{"compound": "VZr3Te8", "space_group": "R-3m", "system": "two-dimensional (2D) nanosheet, layer number N = 1", "method": "r²SCAN+D3(BJ)", "remark": "doubtful: the cells may be in different spin or electronic states, so their differences needn't come from the stated change", "net spin moment [μB/atom]": 0.14}
{"compound": "Fe3Si4", "space_group": "C2/m", "system": "(0 1 0) surface plane, 3.6 Å thick film", "method": "r²SCAN+rVV10", "net spin moment [μB/atom]": 1.11}
{"compound": "CrAl12", "system": "(001) film, about 8 Å thick", "method": "rMS-RPBEl", "net spin moment [μB/atom]": 0.10}
{"compound": "NiCu2O3", "space_group": "Pmmn", "method": "LDA", "remark": "not the ground state", "net spin moment [μB/atom]": 0.27}
{"compound": "Pt4Fe", "space_group": "R-3m", "method": "r2SCAN", "net spin moment [μB/atom]": 0.81}
{"compound": "CuCo3YMg", "space_group": "R3m", "method": "LDA", "net spin moment [μB/atom]": 0.50}
{"compound": "Fe4Zn3", "system": "(001) film, about 10 Å thick ({100} on the underlying cubic axes)", "method": "PBEsol+SOC", "net spin moment [μB/atom]": 1.04}
{"compound": "VTiHfSe6", "space_group": "Cm", "system": "two-dimensional (2D) nanosheet, layer number N = 1", "method": "r²SCAN+SOC", "net spin moment [μB/atom]": 0.15}
{"compound": "AlIrMn2", "space_group": "F-43m", "method": "HSE06", "net spin moment [μB/atom]": 2.03}
{"compound": "FeB", "space_group": "Pnma", "system": "(0 0 1) surface plane, 4.0 Å thick film", "method": "PBEsol", "net spin moment [μB/atom]": 0.98}
{"compound": "GaCoRhFe", "space_group": "F-43m", "system": "(1 1 0) surface plane, 8.2 Å thick film", "method": "HISS", "remark": "doubtful: the cells may be in different spin or electronic states, so their differences needn't come from the stated change", "net spin moment [μB/atom]": 1.36}
{"compound": "ScMoC2", "system": "(11-20) film, about 8 Å thick (on the ordered crystal's own axes), with Y for the outermost Sc", "method": "HSE06", "net spin moment [μB/atom]": 0.15}
{"compound": "Mo2IrNiGe2", "space_group": "P-4m2", "system": "(001) surface, 6.3 Å film", "method": "r²SCAN+rVV10", "net spin moment [μB/atom]": 0.40}
{"compound": "Co6FeMn5", "space_group": "Cmmm", "system": "(0 1 0) surface plane, 6.0 Å thick film", "method": "r2SCAN", "net spin moment [μB/atom]": 2.68}
{"compound": "IrCs2Cl4Br2", "space_group": "I4/mmm", "method": "rMS-RPBEl", "net spin moment [μB/atom]": 0.11}
{"compound": "ZnNi2Co", "space_group": "I4/mmm", "system": "(1 0 0) surface plane, 3.5 Å thick film", "method": "SOGGA", "net spin moment [μB/atom]": 0.66}